Computed values

Q: What does rev-vdW-DF2 give for the band of the skeletal bend at C bonded to Mo and O (mixed with the skeletal bend at Mo bonded to five C and N; the lower in wavenumber of 2 such; one mode per cell) at the reacting site after the step Mo(CO)6 → Mo(CO)5* + CO on NH2/NH-terminated β-Si3N4(0001) (6.0 NH2 nm⁻², 6.0 NH nm⁻²) (1.5 nm² supercell) (remark: not checked against measurements; the product may have lower forms)?
A: The IR intensity per cell with the field normal to the surface is 0.2 km/mol.

Q: What does PBEsol give for the band of the symmetric C-H stretch of CH2 bonded to two C (mixed with the symmetric C-H stretch of CH2 bonded to C and Si; one mode per cell) at the reacting site after the step Si-H* + Si(nPr)(OMe)3 → Si-Si(nPr)(OMe)2* + MeOH on H–Si(100)(2×1) with one Si–H bond per dimer atom (1.2 nm² supercell) (remark: not checked against measurements; the product may have lower forms; rough, from few k-points)?
A: The IR intensity per cell summed over both in-plane directions is 6.3 km/mol.

Task: estimate the PBEsol result for the band of the antisymmetric deformation of CH3 bonded to N (mixed with the antisymmetric deformation of CH3 bonded to C; scissor of CH2 bonded to C and N; 7 modes per cell) at the reacting site after the step N-H* + Hf(NEtMe)4 → N-Hf(NEtMe)3* + HNEtMe on AlN(10-10), with one NH2 on each top Al and one H on each top N (0.9 nm² cell) (remark: not checked against measurements; the product may have lower forms; rough, from few k-points).
Answer: IR intensity per cell summed over both in-plane directions 41 km/mol

Q: What does PBEsol give for the band of the bend of OH bonded to two Al and Hf (the lower in wavenumber of 2 such; 2 modes per cell) at the reacting site after the step O-H* + HfCl4 → O-HfCl3* + HCl on hydroxylated α-Al2O3(0001) surface with 15.3 bridging OH groups per nm² (1.4 nm² supercell) (remark: not checked against measurements; the product may have lower forms)?
A: The IR intensity per cell with the field normal to the surface is 16 km/mol.

Q: What does PBEsol give for the band of the scissor of CH2 bonded to C and N (mixed with the antisymmetric deformation of CH3 bonded to C; 2 modes per cell) at the reacting site after the step O-H* + O-Hf(NEtMe)3* → (O)2Hf(NEtMe)2* + HNEtMe (earlier: Hf(NEtMe)4 binds at O-H and loses NEtMe as HNEtMe) on amorphous SiO2 with 4.1 OH per nm² (1.5 nm² cell) (remark: not checked against measurements; one small patch, and a learned potential made the glass; the product may have lower forms)?
A: The IR intensity per cell with the field normal to the surface is 2.7 km/mol.

Task: estimate the PBEsol result for the band of the Si-Si stretch of SiH3 bonded to Si (mixed with the Ge-Si stretch of SiH2 bonded to Ge and Si; one mode per cell) at the reacting site after the step Si2H6(g) → Si2H5* + H* (at two bonded surface atoms (bare Ge and bare Ge)) on (110)-oriented germanium with hydrogen surface termination outside the reaction site (1.4 nm² supercell) (remark: not checked against measurements; the product may have lower forms).
Answer: IR intensity per cell with the field normal to the surface 3.3 km/mol

Q: What does PBEsol give for the band of the skeletal bend at C bonded to C and three F (mixed with the skeletal bend at C bonded to C and two O; the 3rd highest in wavenumber of 4 such; 3 modes per cell) at the reacting site after the step OH* + CF3COOH → O2CCF3* + H2O on hydroxylated monoclinic HfO2(-111), with 2.3 terminal OH and 2.3 bridging OH per nm² (1.3 nm² cell) (remark: not checked against measurements; the product may have lower forms)?
A: The IR intensity per cell with the field normal to the surface is 12 km/mol.

Q: What does PBEsol give for the band of the umbrella of SiH3 bonded to Si (2 modes per cell) at the reacting site after the step Si2H6(g) → SiH3* + SiH3* (at the two atoms of one dimer (bare Si and bare Si)) on otherwise H-covered Si0.25Ge0.75(001)-2×1 (2.5 nm² cell) (remark: not checked against measurements; the product may have lower forms; rough, from few k-points)?
A: The IR intensity per cell summed over both in-plane directions is 290 km/mol.

Q: What does PBEsol give for the band of the torsion of NH2 bonded to Ga (mixed with the Ga-N stretch of NH2 bonded to Ga; the 2nd highest in wavenumber of 4 such; 2 modes per cell) on GaN(0001), with NH2 on three in four of the top Ga atoms and NH3 on the rest (1.0 nm² cell) (remark: not checked against measurements; the slab has an unscreened polarization field)?
A: The IR intensity per cell with the field normal to the surface is 0.2 km/mol.

Q: What does rev-vdW-DF2 give for the band of the antisymmetric C-H stretch of CH3 bonded to N (the lower in wavenumber of 2 such; 4 modes per cell) at the reacting site after the step Hf(NMe2)4 → Hf(NMe2)3* + NMe2* on bare Ru(0001) (1.0 nm² cell) (remark: not checked against measurements; the product may have lower forms)?
A: The IR intensity per cell with the field normal to the surface is 20 km/mol.

Task: estimate the rev-vdW-DF2 result for the band of the S-H stretch of SH2 bonded to Zn (mixed with the S-H stretch of SH bonded to Zn; the highest in wavenumber of 6 such; one mode per cell) on zinc-blende ZnS(110) slab bearing two intact H2S, one SH and one H for every three surface Zn atoms (1.2 nm² supercell) (remark: not checked against measurements).
Answer: IR intensity per cell with the field normal to the surface 0.0 km/mol

Q: What does PBEsol give for the band of the in-plane vibration of H bonded to three W (the lower in wavenumber of 2 such; one mode per cell) at the reacting site before the step Cl* + H* → HCl (earlier: HCl dissociates at a bond to H) on adsorbate-free W(110) (1.1 nm² supercell) (remark: not checked against measurements)?
A: The IR intensity per cell with the field normal to the surface is 0.0 km/mol.